## Au interstitial in hydrogenated amorphous silicon nitride (a-SiN:H, 20 at.% H), charge -1, mean over cells' lowest sites
DFT-r2SCAN results
remark: this method missed its lab check; the glass is a bond-switching model
d<sub>NN</sub> of Au: 1.77 Å